{"compound": "Pu-Ru-Hg compound Pu₃Ru₂Hg", "space_group": "P4/mmm", "method": "PBE", "net magnetic moment μ [μB per atom]": 1.47}
{"compound": "hafnium niobium oxide Hf₂Nb₂O₉", "space_group": "Ima2", "method": "r2SCAN+rVV10", "net magnetic moment μ [μB per atom]": 0.00}
{"compound": "CdPdCl6", "space_group": "P-31c", "method": "r2SCAN+rVV10", "net magnetic moment μ [μB per atom]": 0.00}
{"compound": "body-centered cubic Sr", "method": "r2SCAN", "net magnetic moment μ [μB per atom]": 0.00}
{"compound": "AsHg₂I", "space_group": "Pmma", "method": "PBE+D3", "net magnetic moment μ [μB per atom]": 0.00}
{"compound": "potassium nickel fluoride K₂NiF₅", "space_group": "Pbam", "method": "r2SCAN+U", "net magnetic moment μ [μB per atom]": 0.00}
{"compound": "CaCrO₄Si", "space_group": "C2/c", "method": "r2SCAN", "net magnetic moment μ [μB per atom]": 0.00}
{"compound": "indium chromium selenide InCrSe₃", "space_group": "R3m", "method": "r2SCAN+rVV10", "remark": "the magnetic order is undecided", "net magnetic moment μ [μB per atom]": 0.60}